Computed values

| compound | space group | case | theory | remark | result |
|---|---|---|---|---|---|
| He2Ba2CuScO4 | P4/mmm | - | r2SCAN | - | crystallographic density D_x 5.26 g/cc; formation energy ΔE_cp relative to the most competing phases 216 meV per atom; cohesive energy per atom 4.36 eV per atom |
| Sn4Nd2La3 | P21/c | (30-2) facet | r2SCAN+rVV10 | - | work function Φ 3.18 eV |
| Ti7BiLa24O48 | Cm | - | HSE06 | the magnetic order is undecided | maximum local magnetic moment 0.29 Bohr magnetons; μ_0M_s 0.01 T |
| ZrSiS (zirconium silicon sulfide) | P4/nmm | - | r2SCAN, quasi-harmonic to first order | - | α_c (300 K, r²SCAN) 10.1 ppm/°C |
| praseodymium indate perovskite | - | - | HSE06 | 4f levels left out | calculated electronic band gap 4.28 eV |
| IrRhCa2O6 | P21/c | neutral vacant O site (Va(O)) | r2SCAN | - | vacancy-induced change in total magnetic moment 0.00 Bohr magnetons |
| CrAl2Li3O6 | C2/m | - | r2SCAN | - | magnetization M 0.00 μB per atom |
| Cd3ZnTe4 | P-43m | - | HSE06 | - | valence-band N_v*K* at the HSE06 level 1.9; smallest eigenvalue of the HSE06 hole effective mass tensor 0.54 mₑ; HSE06-calculated hole mass m_h along the highest-mass direction 0.54 mₑ; minimum same-k energy spacing between the topmost valence band and the next near the valence band maximum in HSE06 0.00 eV; assured hole Fermi surface complexity factor (HSE06) 1.9; assured m*_DOS,h (HSE06) 0.83 mₑ |
| RhNi3Si4 | P21/m | (001) facet, no spin | RPBE | - | surface formation energy 1.56 J m⁻² |
| Cu6Pd | R-3m | - | r2SCAN-L | - | atomic volume 12.3 A^3/atom |
| RhInO3 | Pnma | - | r2SCAN | - | formation energy -1.33 eV per atom |
| CuLa3SiS7 | P63 | - | the study of doping limits (r2SCAN, against HSE06's band edges) | - | n-type Fermi-level pinning position below the conduction band edge 0.37 eV; p-type doping limit relative to the valence band maximum -0.01 eV; higher of the two doping limits, each measured into the gap from its band edge 0.37 eV |